DFT results

When the reaction Ca(CH3)* + F* → Ca vacancy + CaF(CH3)(g) at a top Ca atom (originally bonded to 7 F) on CaF2(111) surface (1.52 nm² supercell) is calculated with HSE06-D3(BJ)//r2SCAN+rVV10 (remark: not checked against measurements), the etch product desorption energy is 6.04 eV.
When gaseous SnFCl (name: chlorofluorotin) is calculated with ωB97M-V//ωB97X-D3(BJ) (remark: not checked against measurements), the ionization energy without geometry relaxation is 10.63 eV, the AIE is 10.42 eV, the vertical electron affinity is 1.14 eV, the adiabatic electron affinity is 1.35 eV and the vertical detachment energy of the anion is 1.49 eV.
We ran RPBE//rev-vdW-DF2 on NO* dissociation to N* and O* on the Al-terminated Al3Ta(110) surface and found that its forward activation barrier from the adsorbed reactant is 0.31 eV.
When the reaction O-H* + Ru(chd)(CO)3 → O-Ru(CO)3(chd·H)* (Ru(chd)(CO)3 = tricarbonyl(1,3-cyclohexadiene)ruthenium) at a full inhibitor layer of butylphosphonic acid (bound by BuPO3H2 + OH* → PC4H10O3* + H2O; 3.4 per nm²), less one molecule per cell, on amorphous SiO2 film surface with an areal OH density of 4.1/nm² (cell footprint 1.45 nm², gas pressure set to 10 Pa) is calculated with transition-state theory on optB88-vdW//r2SCAN+rVV10 (remark: not checked against measurements; one patch of a glass that a learned potential made; the slab has a lower form; with estimated vibrations), the log10 of the forward rate constant from the adsorbed state (s⁻¹) at 250 °C is -11.4.
When an antipolar o-Hf0.5Zr0.5O2 (211) film (Pbca, freestanding, 5 cation layers thick) (indexing cell: 10.0 × 5.2 × 5.1 Å, cation order: alternating Hf/Zr planes, adsorbates: none) is calculated with one-shot HSE06 on r2SCAN+rVV10 orbitals and geometries (remark: not checked against measurements), the E_surf (mean of both faces) is 1.19 J/m², the ΔE vs. bulk monoclinic (P21/c) is 390.5 meV per cation and the polymorph energy of the bulk from which the slab was cut, measured from the monoclinic (P21/c) bulk is 54.8 meV per cation.
We ran r2SCAN+rVV10 on MeSH adsorbed on amorphous Si2N2O with 1.7 NH2, 3.4 OH and 3.4 NH per nm² (coverage 0.85 per nm², intact) (remark: one small patch, and a learned potential made the glass; the surface is metastable, as it has a lower form) and found that its Q_Bader(adsorbate), net is -0.01 e and its adsorption-induced vacuum level shift is -0.02 eV.
When an O atom (bonded to 1 In, 2 Ga and 1 Zn; 2.85 Å from the defect) at an O vacancy holding two H (charge +2; as one H on metal and a hydroxyl; the missing O was bonded to 1 In, 1 Ga and 1 Zn; nearest metals Zn at 1.9 Å, Ga at 2.0 Å, In at 2.5 Å, Ga at 2.7 Å and Ga at 3.1 Å) in InGaZnO4 (amorphous) is calculated with HSE06 on r2SCAN geometries (remark: such values missed their lab check; a learned potential made the glass), the ¹⁷O NMR quadrupolar coupling parameter C_Q is 3.70 MHz.
We ran HSE06-D3//r2SCAN+rVV10 on 2,2,6,6-tetramethyl-3,5-heptanedione (enol) adsorbed on Si0.5Ge0.5(100)-(2×1), with one H on each dimer atom (associative (non-dissociative) adsorption at 0.41 nm⁻²) (remark: not checked against measurements; one random arrangement of the alloy; at best metastable, as a reacted form is lower in r2SCAN+rVV10) and found that its energy of adsorption, negative when adsorption is favorable is -0.64 eV.
We ran r2SCAN+rVV10 on a (101) superlattice of rutile TiO2 and SiO2 (1 and 3 cation planes in turn, stress-free, space group P21, the ideal rutile cell's axes) (remark: not checked against measurements) and found that its lattice parameter a is 4.253 angstrom, its unit cell parameter b is 4.272 angstrom, its length of lattice vector c is 2.764 angstrom, its V_cell/Z is 25.11 Å^3 and its maximum deviation from 90° of the angles between lattice vectors is 0.5 degrees.
We ran ωB97M-V//r2SCAN+rVV10 on hexafluorobutadiene adsorbed on β-Si3N4(0001) with 6.0 NH2 and 6.0 NH per nm² (associative (non-dissociative) adsorption at 0.67 nm⁻²) (remark: not checked against measurements) and found that its energy of adsorption, negative when adsorption is favorable is -0.43 eV.
We ran DFT-LDA on La–Al co-doped polar o-phase ZrO2 (Pca2_1) with La on 3.12% and Al on 3.12% of cation sites, compensated by vacancies on 1.56% of O sites (unstressed, disorder represented by a single Zr30LaAlO63 quasirandom cell) (remark: not checked against measurements) and found that its lattice parameter a is 5.212 angstrom, its b-axis lattice parameter is 5.004 angstrom and its unit-cell dimension along the c axis is 5.046 angstrom.
When the Ca_In defect in bixbyite diindium trioxide (Wyckoff 24d, CN = 6 (O), d_avg = 2.19 Å) is calculated with r²SCAN (remark: this charge state isn't settled), the Bader charge of the Ca atom in charge state +1 is 1.55 e.
When thermal-mode ALD Ir on Ir(211) (precursor: IrF6, co-reactant: N2H4) (doses: 10 Pa for 2 s then 100 Pa for 10 s, with 5 s purges) is calculated with a mean-field microkinetic model on rev-vdW-DF2 (worse than guessing on published processes) (remark: this model missed its lab check; every site acts as a step edge in the model; rests on which adsorbates are assumed to crowd each other; the precursor may go on decomposing, so the real window may end far lower; by-products leave only because the model's crowding weakens their binding; the window has gaps), the minimum ALD-window substrate temperature (50–400 °C scanned) is 50 °C.
We ran HSE06 on r2SCAN geometries on an O atom (bonded to 2 In and 2 Zn; 2.73 Å from the defect) at interstitial H (charge -1; as a hydroxyl; nearest metals Zn at 2.5 Å, Zn at 2.6 Å, In at 2.6 Å, In at 2.6 Å and In at 2.8 Å) in amorphous In-Zn mixed oxide with a molar In-to-Zn ratio of 2:1 (remark: such values missed their lab check; a learned potential made the glass; it may ionize in a larger cell; metals trap two of the electrons, and in HSE06 such forms are almost never as stable as charge +1; includes a lasting rearrangement of the glass) and found that its ¹⁷O NMR quadrupolar coupling parameter C_Q is 1.76 MHz.
When one Hf atom on free-standing pristine monolayer 1H-WS2 is calculated with RPBE on r2SCAN+rVV10 geometries (remark: the same calculation in r2SCAN+rVV10 missed its lab check), the transition-state energy for penetration relative to the free atom is 2.24 eV.
When the reactant complex of the gas-phase protolysis Nb(CH3)3Cl2 + HCl → Nb(CH3)2Cl3 + CH4 (singlet) is calculated with ωB97M-V//ωB97X-D3(BJ) (remark: not checked against measurements), the enthalpy relative to the separated reactants at 298 K is -11.9 kJ mol⁻¹.
We ran RPA@PBEsol//r2SCAN+rVV10 on RuCp2 adsorbed on bare Ru(0001) (coverage 0.99 per nm², intact) (remark: not checked against measurements; partly dissociated, with a bond stretched by over 18%; at best metastable, as a reacted form is lower in r2SCAN+rVV10) and found that its energy of adsorption, negative when adsorption is favorable is -0.95 eV.
We ran HSE on the H_P defect in zinc blende boron monophosphide in F-43m and found that its (0/+1) CTL above the VBM is 0.61 eV, its donor ionization energy (0/+1) is 1.35 eV, its acceptor ionization energy (−1/0) is 1.46 eV and its (−1/0) CTL below the CBM is 0.50 eV.
When the aqueous conversion of [Cu(C7H6N2)(H2O)2]⁺ (T-shaped, singlet, ligand bound by 1 ring N, protonated at ring N) to [Cu(C7H6N2)(H2O)3]⁺ (seesaw, singlet, ligand bound by 1 ring N, protonated at ring N) (balanced by liquid water; ligand, in any protonation state: benzimidazole) is calculated with ωB97M-V/SMD//B3LYP-D4 with 12 explicit outer waters and a learned potential's vibrations (remark: not checked against measurements; unsure by about 10 kJ/mol), the standard Gibbs free energy change at 25 °C is 4.0 kJ mol⁻¹.
We ran scalar-relativistic MP2 on a free pair of neutral silicon and argon atoms (lowest-lying state found, measured from the free-atom dissociation limit) (remark: not checked against measurements) and found that its interaction energy at a separation of 1.6 Å is 6.925 eV, its interaction energy at a separation of 1.8 Å is 3.238 eV, its interaction energy at a separation of 2 Å is 1.558 eV, its interaction energy at a separation of 2.2 Å is 0.746 eV, its interaction energy at a separation of 2.4 Å is 0.336 eV and its interaction energy at a separation of 2.6 Å is 0.126 eV.
We ran B2GP-PLYP-D3(BJ)//ωB97X-D3(BJ) on the gas-phase dissociation Hf(CH2SiMe3)Cl3 → Hf(CH2SiMe3)Cl2 + Cl (remark: not checked against measurements) and found that its ΔE_diss(0 K) is 5.45 eV.
When gaseous Sb(CF3)⁺ (cation of: (trifluoromethyl)antimony) is calculated with ωB97M-V//ωB97X-D3(BJ), the multiplicity of the most stable spin state is 2.
When the gas-phase reaction TiCl3(hmds) → TiCl3 + hmds (hmds: bis(trimethylsilyl)amido) is calculated with PBE0-D3(BJ), the Ti-L bond length in the reactant (L = leaving ligand, bound through N) is 1.827 angstrom, the cumulative Wiberg-Mayer bond order of the leaving ligand to the remaining fragment is 1.21, the reciprocal of the compliance constant of the bond that breaks is 351 N/m, the Bader charge of the leaving ligand in the reactant is -0.34 e and the unrelaxed electronic dissociation energy is 419 kJ mol⁻¹.
We ran ωB97M-V//ωB97X-D3(BJ) on the gas-phase dissociative ionization e⁻ + Ti(NHMe)(OMe)3 → Ti(OMe)3 + NHMe⁺ (rearranged) + 2 e⁻ (remark: not checked against measurements) and found that its thermodynamic threshold (T = 0 K) is 8.97 eV.